Compound & Symmetry & Case & experimental value & Method & Result \\
\hline
BaPd$_{2}$Si & Pmmn & - & - & DFT-PBEsol & D$_{calc}$ 7.07 g/cm3; DOS at E$_{F}$ 0.39 per eV per atom \\
SmIrSi & I4$_{1}$md & - & - & DFT-r2SCAN & D$_{calc}$ 10.02 g/cm3; formation energy with respect to competing phases 21 meV atom⁻¹; DOS at E$_{F}$ 0.38 per eV per atom \\
hexagonal LiSrPO$_{4}$ & P6$_{3}$ & - & - & r2SCAN+rVV10 & D$_{calc}$ 3.52 g/cm3; formation energy with respect to competing phases 54 meV atom⁻¹; cohesive energy (E$_{coh}$) 5.59 eV per atom \\
CuAu-ordered CuGaS2 & P-4m2 & no spin & CuGaS2 (chalcopyrite, I-42d): density 4.35 g/cm³ & DFT-r2SCAN & D$_{calc}$ 4.42 g/cm3; cohesive energy (E$_{coh}$) 3.86 eV per atom \\
PtZn & Pm-3m & - & - & DFT-PBE & D$_{calc}$ 14.83 g/cm3; formation energy with respect to competing phases 50 meV atom⁻¹; cohesive energy (E$_{coh}$) 3.83 eV per atom; DOS at E$_{F}$ 0.50 per eV per atom \\
Ca$_{3}$(PO$_{4}$)$_{2}$ & R$\bar{3}$m & - & density 3.462 g/cm³ (γ (tuite structure), synthetic, directly measured density); Ca3(PO4)2 (phase not stated): cohesive energy 7278 kJ/mol, or 5.8024 eV per atom (298.15 K, enthalpy of atomisation at 298 K) & r2SCAN+rVV10 & D$_{calc}$ 3.52 g/cm3; formation energy with respect to competing phases -29 meV atom⁻¹; cohesive energy (E$_{coh}$) 6.00 eV per atom \\
Mg$_{3}$GaP$_{3}$ & P2$_{1}$/c & - & - & DFT-r2SCAN & D$_{calc}$ 2.58 g/cm3; formation energy with respect to competing phases 61 meV atom⁻¹; cohesive energy (E$_{coh}$) 3.27 eV per atom \\
BiGa$_{2}$Al(BO$_{3}$)$_{4}$ & C2 & - & - & DFT-r2SCAN & D$_{calc}$ 5.29 g/cm3; formation energy with respect to competing phases 5 meV atom⁻¹; cohesive energy (E$_{coh}$) 5.90 eV per atom \\
GeO$_{2}$ & I4$_{1}$/amd & - & GeO2 (phase not stated): cohesive energy 340.9 kcal/mol, or 4.928 eV per atom (atomization energy per formula unit); GeO2 (tetragonal, P42/mnm): density 6.239 g/cm³ (298 K) & r2SCAN+rVV10 & D$_{calc}$ 5.64 g/cm3; cohesive energy (E$_{coh}$) 5.06 eV per atom \\
LaNi$_{4}$Sn$_{2}$ & P4$_{2}$/mnm & - & - & DFT-r2SCAN & D$_{calc}$ 8.43 g/cm3; cohesive energy (E$_{coh}$) 4.38 eV per atom; DOS at E$_{F}$ 0.791 per eV per atom \\
CsKMg2F6 & Fm-3m & - & - & DFT-r2SCAN & D$_{calc}$ 4.05 g/cm3; formation energy with respect to competing phases 46 meV atom⁻¹; cohesive energy (E$_{coh}$) 4.51 eV per atom \\
NiPdO4 & Fdd2 & - & - & r2SCAN+rVV10 & D$_{calc}$ 6.74 g/cm3; cohesive energy (E$_{coh}$) 4.12 eV per atom \\
ThAuSi & P$\bar{6}$m2 & - & - & r2SCAN+rVV10 & D$_{calc}$ 11.48 g/cm3; cohesive energy (E$_{coh}$) 5.87 eV per atom; DOS at E$_{F}$ 0.77 per eV per atom \\
ordered Mg$_{0.5}$Cd$_{0.5}$ & Pmma & - & - & DFT-r2SCAN & D$_{calc}$ 5.44 g/cm3; formation energy with respect to competing phases -19 meV atom⁻¹; cohesive energy (E$_{coh}$) 1.50 eV per atom; DOS at E$_{F}$ 0.27 per eV per atom \\
UAsTe & P4/nmm & - & UAsTe (UGeTe type, I4/mmm): density 9.836 g/cm³ (X-ray diffraction) & DFT-r2SCAN & D$_{calc}$ 9.29 g/cm3; formation energy with respect to competing phases 8 meV atom⁻¹; cohesive energy (E$_{coh}$) 4.54 eV per atom; DOS at E$_{F}$ 0.78 per eV per atom \\
NaBH$_{3}$ & R$\bar{3}$m & - & - & DFT-r2SCAN & D$_{calc}$ 1.30 g/cm3; formation energy with respect to competing phases 11 meV atom⁻¹; cohesive energy (E$_{coh}$) 3.21 eV per atom \\